Computed values

orthorhombic Mg2CdY3Cu3 [Amm2] by PET-MAD-S 1.6 (machine-learned potential) => formation energy -0.27 eV/atom
tetragonal Cu4Hf3Sn4 [I-42m], neutral Hf-site vacancy (V_Hf) (site 2 of 2), 33-atom cell, from the pure elements by MACE-MPA-0+D3(BJ) (machine-learned potential) => formation energy 2.16 eV
monoclinic FeRuP2 [C2] by DFT-HSE06 => density of states within about 0.4 eV of the Fermi level 0.291 states/eV per atom, energy of mixing from RuP and FeP in the Immm structure 36.55 meV/atom
tetragonal HfGeS [P4/nmm], (1 0 0) surface, 9.0 Å film by DFT-PBEsol => surface energy 1.41 J/m2
Li2ZrF6 [P-31m], (11-20) surface, 7.5 Å film by DFT-r2SCAN => mean distance to the nearest neighbour 1.892 Å, distance between the film's outermost nuclei 6.408 Å, shortest distance between two atoms 1.716 Å
CrB-type NbB [Cmcm], (100) surface, 6.6 Å film by PET-OMat-S (machine-learned potential) => surface energy 3.47 J/m2
WRuGe2 [Fm-3m], neutral W-on-Ru antisite, 32-atom cell by MS-B86bl => density of states within about 0.4 eV of the Fermi level 0.819 states/eV per atom
hexagonal Mg14YSn [P-6m2], neutral Sn antisite on the Mg site (Sn_Mg) (next to 12 Mg), 32-atom cell by rMS-RPBEl => density of states within about 0.4 eV of the Fermi level 0.503 states/eV per atom
trigonal RbCdInCl6 [P312], (11-20) surface, 6.7 Å film by DFT (LDA) => theoretical smallest direct gap 3.099 eV
rhombohedral VPd2Au [R3m] by DFT-PBEsol => formation energy -0.15 eV/atom
tetragonal Mg3Zn2Sn [P4/mmm], (1 1 0) surface, 9.4 Å film by DFT-r2SCAN => work function 3.75 eV
CoCu2Al4 [C2/m], (100) surface, 12.5 Å film by HISS => density of states within about 0.2 eV of the Fermi level 0.323 states/eV per atom
orthorhombic AuAl [Pnma], (0 1 0) surface, 3.5 Å film by DFT-r2SCAN => work function 4.38 eV
MgYGaS4 [Imma], neutral S vacancy (next to 1 Ga, 1 Mg and 2 Y), 28-atom cell by DFT-PBEsol => median energy of the optical transitions 4.741 eV
tetragonal Sc4TiSb5 [I4/mmm], (0 0 1) surface, 14.4 Å film by DFT-PBEsol => theoretical band gap 0.00 eV
rhombohedral Co3Al3Si [R-3m], As incorporated on the Si sublattice (As_Si), 1 in 4 by DFT-PBEsol => lattice constant a 7.829 Å, lattice constant c 4.912 Å, mean distance from the doped site to its 6 nearest neighbours 2.422 Å, change in volume per atom 0.766 %
tetragonal MgPd7As2Te2 [I4/mmm], P incorporated on the As sublattice (P_As), 1 in 4 by TM (remark: doubtful: it includes the strain energy of another functional's geometry) => substitution energy -0.22 eV
tetragonal Ta4CrW3N4 [I4mm] by DFT-PBEsol => formation energy -0.85 eV/atom
monoclinic CsRb3Cu2P2 [Pm], K incorporated on the Cs sublattice (K_Cs), 1 in 4 by r2SCAN+D3(BJ) (remark: doubtful: it includes the strain energy of another functional's geometry) => substitution energy -0.05 eV
tetragonal Sr2Pt4AlSi3 [P-4m2], neutral Pt-site vacancy (V_Pt) (site 3 of 3), 30-atom cell, from the pure elements by PET-OMat-S (machine-learned potential) => formation energy 2.62 eV
trigonal La9In3C2 [P-3m1], neutral C-site vacancy (V_C), 28-atom cell by r2SCAN+SOC => density of states within about 0.4 eV of the Fermi level 0.879 states/eV per atom
monoclinic Ba2CaTaO6 [C2/m] by DFT-PBEsol => density of states within about 0.4 eV of the Fermi level 0.888 states/eV per atom
rhombohedral Sn2Se3 (tin sesquiselenide) [R-3m], neutral interstitial Sn (Sn_i), 35-atom cell by r2SCAN+D3(BJ) => largest shift of a host atom 0.394 Å
TiPt3S3Te3Se2 [Cm] by r2SCAN+D3(BJ) => volume 22.2 Å³/atom
orthorhombic MgZr3N [Pmmm], neutral Zr-site vacancy (V_Zr) (site 2 of 2), 30-atom cell, from the pure elements by DFT-r2SCAN => formation energy 2.75 eV
rhombohedral Au5Sn [R32], Pd incorporated on the Sn sublattice (Pd_Sn), 1 in 4 by DFT-r2SCAN (remark: doubtful) => substitution energy -0.03 eV
hexagonal MgScGa [P63/mmc], (10-10) surface, 16.4 Å film by HSE12s => density of states within about 0.2 eV of the Fermi level 0.586 states/eV per atom
tetragonal Cs2VOF5 [I4mm], (1 0 0) surface, 9.3 Å film by DFT-PBEsol => electron affinity 4.90 eV
α-Bi2SeO5, neutral Se-site vacancy (V_Se), 32-atom cell by HSE06@PBE (remark: doubtful) => theoretical widest gap near the Fermi level 1.948 eV
tetragonal SnSi4CGe4 [I-4m2], neutral interstitial Sn (Sn_i), 50-atom cell, from the pure elements by vdW-DF2 (remark: doubtful: it includes the strain energy of another functional's geometry) => formation energy 5.25 eV
rhombohedral MgNi2Cu3 [R-3m] by DFT-PBEsol => formation energy -0.02 eV/atom
Au6AgIn3 [P21/m], (100) surface, 8.2 Å film by DFT-PBEsol => work function 4.40 eV